SrFe3O(PO4)3(001) (space group P2_1/m, monoclinic), terminated by O over O and 2 O, from the bulk band edges
functional: DFT-HSE06
ionization energy: 9.45 eV

copper silicide Cu2Si (space group Immm, orthorhombic), (011) slab, terminated by Cu over Si
functional: DFT-r2SCAN
outward shift δz of outer Cu atoms with respect to mid-slab: -0.26 Å

tetragonal rutile tin dioxide, N_O–Zn_Sn complex
functional: DFT-HSE06
remark: N_O(+4) may not be converged; the host may rearrange around N_O(+4)
pair binding energy (N_O^+4 + Zn_Sn^-1 → (N_O–Zn_Sn)^+3, > 0 is attractive): 6.22 eV

YRh4Si2 (space group Pnma), (001) surface, ending in Rh over Si
functional: DFT-r2SCAN
surface energy σ: 1.87 J m-2

iridium antimonide IrSb2 (space group P2_1/c, monoclinic), point defect V_Sb, 4e Wyckoff site, (x, y, z) = (0.35, 0.13, 0.62)
functional: r2SCAN with HSE06 band edges
remark: further charges may be stable
E_ZPL (hole capture, initial charge -1): 0.40 eV
relaxation energy E_rel (hole capture, initial charge -1): 0.07 eV
photoluminescence peak energy for radiative recombination of a valence-band hole with the defect in charge state -1: 0.34 eV
luminescence band width at room temperature for capture of a hole by the defect with charge -1: 0.14 eV

monoclinic silver orthovanadate(11-1), terminated by a half layer of Ag over O, from the bulk band edges
functional: DFT-r2SCAN
electron affinity: 4.48 eV

ScPdPtGa (space group F-43m), (111) surface, ending in Sc over Pt and, on the other side, ending in Pd over Ga
functional: DFT-r2SCAN
surface energy γ̄ (mean of top and bottom surfaces): 1.39 J m-2
mean direction-averaged surface stress (tensile positive): 3.0 N/m

rutile germanium dioxide, point defect F_O, Δμ at the growth limit of lowest defect ΔHf
functional: r2SCAN with HSE06 band edges
remark: further charges may be stable
defect formation energy E^f for a mid-gap Fermi level: -0.33 eV